Simulation summary

PBEsol gives a neutral vacancy on the Cd sublattice (VCd) in stannite CdCu$_2$GeS$_4$ (32-atom cell, from the pure elements) a ΔE$_f$ of 1.98 eV.

PBEsol gives a neutral Zn vacancy (site 2 of 2) in NiCu7Zn4 (P-1) (24-atom cell, from the pure elements) a ΔE$_f$ of 1.36 eV.

LDA gives a neutral Ga-on-P antisite (next to 4 Ga) in InGa4P4Sb (Imm2) (30-atom cell, from the pure elements) (remark: doubtful: it includes the strain energy of another functional's geometry) a ΔE$_f$ of 1.87 eV.

r2SCAN gives a neutral vacancy on the N sublattice (VN) (next to 4 Ti and 2 Zr) in ZrTi$_2$CrN$_4$ (P4/mmm, no. 123) (32-atom cell, from the pure elements) a ΔE$_f$ of 3.14 eV.

r2SCAN+D3(BJ)-ATM gives a neutral vacancy on the N sublattice (VN) (site 6 of 6) in InSc$_4$YN$_6$ (P3m1, no. 156) (36-atom cell, from the pure elements) a ΔE$_f$ of 2.34 eV.

BEEF-vdW predicts that a neutral Sb antisite on the Pd site (SbPd) (next to 2 Mg, 7 Pd and 3 Sb) in Pd$_4$MgSb (C2/m, no. 12) (36-atom cell, from the pure elements) (remark: doubtful: it includes the strain energy of another functional's geometry) has a ΔE$_f$ of 1.29 eV.

SOGGA gives a neutral N vacancy (site 2 of 3) in Zr7CN6 (C2/m) (42-atom cell, from the pure elements) (remark: doubtful: it includes the strain energy of another functional's geometry) a ΔE$_f$ of 3.19 eV.

MACE-MPA-0 (machine-learned potential) gives neutral H in an interstitial position (H$_\text{i}$) in Al$_{10}$Cu$_2$Pt$_3$ (I4/mmm, no. 139) (30-atom cell, from the pure elements) a ΔE$_f$ of 0.51 eV.